First-principles data

r2SCAN+rVV10 gives the reaction InMe2* → InMe* + Me* (further dissociation; following InMe3 → InMe2* + Me*; the grafted In is bonded to two O of the surface) on bare monoclinic HfO2(-111) (cell area 1.31 nm²) (remark: charges from the smooth valence density) an effective Bader charge at the TS geometry of the Hf atom taking part in the reaction of 2.61 e, an effective Bader charge at the TS geometry of the O atom taking part in the reaction of -1.36 e, an effective Bader charge at the TS geometry of the In atom taking part in the reaction of 1.49 e and an effective Bader charge at the TS geometry of the C atom taking part in the reaction of -0.34 e. rev-vdW-DF2 gives the band of the N-C stretch of CH3 bonded to N (mixed with the N-C stretch of CH2 bonded to C and N; the highest in wavenumber of 3 such; one mode per cell) at the reacting site after the step O-H* + Hf(NEtMe)4 → O-Hf(NEtMe)3* + HNEtMe on a-SiO2 (4.1 OH/nm²) (1.5 nm² surface cell) (remark: one small patch, and a learned potential made the glass; the product may have lower forms) a mean bond distance of the stretching bonds of 1.451 Å.